Calculated properties

When TlNi2S2 (I4/mmm) is calculated with r2SCAN meta-GGA, the formation enthalpy is -0.39 eV per atom.
We ran anisotropic Eliashberg theory in r²SCAN on Ni7Ca3B2 (R-3m) and found that its anisotropic Migdal–Eliashberg critical temperature T_c calculated with r²SCAN is 0.0 K.
We ran r2SCAN meta-GGA on FeLaC2 (Amm2) and found that its ρ is 6.37 g/cm³, its energy relative to competing phases is 29 meV per atom, its atomization energy per atom is 6.17 eV per atom and its DOS(E_F) is 0.02 per eV per atom.
When VMnO4 (Cmcm) is calculated with r²SCAN+U, the net magnetization is 0.00 μ_B/atom.
When HfSbTe (C2/m) is calculated with HSE06 hybrid DFT, the ρ is 9.56 g/cm³ and the energy relative to competing phases is 13 meV per atom.
When D023 Pd3Mn (I4/mmm) is calculated with r2SCAN meta-GGA, the formation enthalpy is -0.36 eV per atom.
When Rb2LiPS4 (Fddd) is calculated with the RPA on formation and cohesion (on r²SCAN's orbitals), the compound formation energy from RPA total energies is -1.19 eV per atom.
When ClOF8As (Pna21) is calculated with r²SCAN+rVV10, the net magnetization is 0.00 μ_B/atom.